According to LAK on r2SCAN geometries, an H atom (of a hydroxyl; nearest O at 0.974 and 2.12 Å; its O has In at 2.14 Å (which has 5 O), In at 2.22 Å (6 O)) at interstitial H (charge -1; as a hydroxyl; nearest metals In at 2.6 Å, In at 2.7 Å, In at 3.0 Å, Zn at 3.0 Å and In at 3.2 Å) in amorphous In-Ga-Zn oxide (In:Ga:Zn = 4:2:3) (remark: such values missed their lab check, which had only other elements; a learned potential made the glass; metals trap two of the electrons, and in HSE06 such forms are almost never as stable as charge +1) has a C_Q(²H) of 0.274 MHz and a ηQ of 0.02.

According to LAK on r2SCAN geometries, an H atom (neighbours Zn at 1.69 Å (which has 3 O), In at 2.00 Å (4 O); nearest O at 2.72 and 2.73 Å) at an O vacancy holding one H (charge +1; as H on metal; the missing O was bonded to 1 In, 1 Ga and 1 Zn; nearest metals In at 1.7 Å, Ga at 2.1 Å, Zn at 2.2 Å, Zn at 2.8 Å and Ga at 3.0 Å) in melt-quenched amorphous InGaZnO4 (quench rate 3 K/ps) (remark: such values missed their lab check, which had only other elements; a learned potential made the glass; the sign means little, as η is near 1) has a C_Q(²H) of -0.037 MHz and a ηQ of 0.93.

According to HSE06 on r2SCAN geometries, an H atom (of a hydroxyl; nearest O at 0.976 and 1.97 Å; its O has Zn at 2.05 Å (which has 5 O), Zn at 2.11 Å (5 O), In at 2.23 Å (5 O)) at interstitial H (charge -1; as a hydroxyl; nearest metals Zn at 2.5 Å, Zn at 2.6 Å, Ga at 2.7 Å, In at 2.8 Å and Ga at 3.0 Å) in amorphous In-Ga-Zn-O (In:Ga:Zn = 2:1:1) (remark: such values missed their lab check, which had only other elements; a learned potential made the glass; the structure isn't a minimum in HSE06; metals trap two of the electrons, and in HSE06 such forms are almost never as stable as charge +1; includes a lasting rearrangement of the glass) has a C_Q(²H) of 0.263 MHz and a ηQ of 0.01.

According to HSE06 on r2SCAN geometries, an H atom (of a hydroxyl; nearest O at 1.001 and 1.64 Å; its O has In at 2.18 Å (which has 5 O), In at 2.19 Å (5 O), In at 2.29 Å (7 O)) at interstitial H (charge +1; as a hydroxyl; nearest metals In at 2.5 Å, In at 2.5 Å, In at 2.7 Å, In at 2.8 Å and In at 2.9 Å) in In2O3 (amorphous) (remark: such values missed their lab check, which had only other elements; a learned potential made the glass) has a C_Q(²H) of 0.185 MHz and a ηQ of 0.06.

At the HSE06 on r2SCAN geometries level, an H atom (of a hydroxyl; nearest O at 0.968 and 2.36 Å; its O has Zn at 1.96 Å (which has 4 O), Zn at 2.28 Å (5 O), In at 2.53 Å (6 O)) at interstitial H (charge -1; as a hydroxyl; nearest metals Zn at 2.5 Å, In at 2.6 Å, Ga at 2.6 Å, Zn at 2.6 Å and Zn at 2.7 Å) in amorphous In-Ga-Zn-O (In:Ga:Zn = 2:1:2) (remark: such values missed their lab check, which had only other elements; a learned potential made the glass; it may ionize in a larger cell; metals trap two of the electrons, and in HSE06 such forms are almost never as stable as charge +1) shows a C_Q(²H) of 0.295 MHz and a ηQ of 0.03.

According to LAK on r2SCAN geometries, an H atom (of a hydroxyl; nearest O at 0.975 and 2.07 Å; its O has Zn at 2.05 Å (which has 4 O), Zn at 2.06 Å (3 O), Zn at 2.22 Å (4 O)) at an O vacancy holding two H (charge +2; as one H on metal and a hydroxyl; the missing O was bonded to 4 Zn; nearest metals Zn at 2.1 Å, Zn at 2.2 Å, Zn at 2.3 Å, Zn at 2.8 Å and Zn at 3.7 Å) in amorphous Ga-Zn-O with Ga:Zn = 1:5 (remark: such values missed their lab check, which had only other elements; a learned potential made the glass) has a C_Q(²H) of 0.267 MHz and a ηQ of 0.03.

At the HSE06 on r2SCAN geometries level, an H atom (neighbours Ga at 1.55 Å (which has 3 O), Zn at 1.71 Å (4 O); nearest O at 2.22 and 2.59 Å) at interstitial H (charge -1; as H on metal; nearest metals Ga at 1.5 Å, Zn at 1.7 Å, Ga at 2.9 Å, Ga at 3.3 Å and Ga at 3.4 Å) in amorphous In-Ga-Zn oxide (In:Ga:Zn = 1:4:1) (remark: such values missed their lab check, which had only other elements; a learned potential made the glass; usually not the lowest form at this charge) shows a C_Q(²H) of 0.100 MHz and a ηQ of 0.23.